thermal ALD of HfSi onto the Si-terminated HfSi(210) substrate (b < c < a axis convention) from Hf(N(CH₃)₂)4, then SiH₄, doses: 10 Pa for 2 s then 100 Pa for 10 s, with 5 s purges | a mean-field microkinetic model on optB88-vdW//rev-vdW-DF2 (worse than guessing on published processes) (remark: this model missed its lab check; growth from the precursor alone may be false; the model has no sink for the precursor's carbon, so any that stays limits growth; saturation is unsure, as dense layers rebuild the surface; no growth of HfSi, with solid C favoured; that may be false, as this functional puts deposition too far uphill) | net Hf gain per ALD cycle at a substrate temperature of 200 °C 0.00 atoms/nm² | net Si gain per ALD cycle at a substrate temperature of 200 °C 0.0090 atoms/nm²